DFT (r2SCAN) predicts that Zn2Pt3 [No. 123] has a density of states within about 0.2 eV of the Fermi level of 0.427 states/eV per atom.
r2SCAN+SOC predicts that the (11-20) surface of ScZrP2 [R-3m] (9.2 Å film) has a work function of 3.82 eV.
PBEsol+DMFT gives Ni4Pt5 [No. 12] a largest lasting moment of a d shell in the paramagnet of 0.364 μB, a largest instantaneous moment of a d shell of 1.063 μB and a mass enhancement of the quasiparticles of 1.625.
SevenNet-0 (machine-learned potential) predicts that the point defect Ag_Ir in Sn4IrRuCa2 [No. 38] (1 in 4) (remark: doubtful: it relaxed to a cell whose proportions differ from the given one's by over 8%) has a substitution energy of 0.64 eV.
hybrid DFT (HSE06) gives NbMoN [P4/nmm] a calculated band gap of 0.00 eV.
DFT (LDA) gives the point defect Y_Nb in niobium subcarbide (Nb2C) [No. 164] (1 in 18) (remark: doubtful: it includes the strain energy of another functional's geometry) a substitution energy of 1.29 eV.
DFT (LDA) predicts that the (100) surface of Mg4AgCu [I422] (13.0 Å film) has a work function of 3.67 eV.
DFT (PBEsol) gives the ordered Cd0.8Hg0.2S0.6Te0.4(010) surface [No. 8] (8.6 Å film) a surface energy of 0.28 J/m2.
DFT (r2SCAN) gives the (11-20) surface of HfZrTi2N4 [R-3m] (7.8 Å film) a work function of 3.00 eV.
PBEsol+DMFT gives the Ti5S4(110) surface [No. 87] (13.2 Å film) a largest lasting moment of a d shell in the paramagnet of 0.266 μB, a largest instantaneous moment of a d shell of 1.656 μB and a mass enhancement of the quasiparticles of 1.252.
rev-vdW-DF2 gives Hf substituting for Ta (next to 8 Ta) in Ta7Mo [C2/m] (1 in 28) a density of states within about 0.4 eV of the Fermi level of 1.206 states/eV per atom.
DFT (PBEsol) gives TaNb3As2P2 [C2] a density of states within about 0.4 eV of the Fermi level of 0.245 states/eV per atom.
DFT (r2SCAN) predicts that ordered Sr0.375Ca0.625 [No. 65] has a formation energy of 0.01 eV/atom.
DFT (PBEsol) gives the Ni2Co(001) surface [No. 141] (5.2 Å film) a work function of 4.96 eV.
DFT (PBEsol) gives the ZrNiGeAs(100) surface [No. 129] (7.4 Å film) a surface energy of 1.71 J/m2.
DFT (PBEsol) gives the neutral point defect Va_Zr (next to 1 N) in Nb2Zr2CN [No. 99] (24-atom cell) a density of states within about 0.4 eV of the Fermi level of 0.763 states/eV per atom.